First-principles data

Crystal; Space group; Method; Result
HfNb4C4N; I4/mmm; r²SCAN; net spin moment 0.0 μB/atom
Mg2Sn2As3P; C2; r²SCAN+rVV10; bulk modulus B0 57 GPa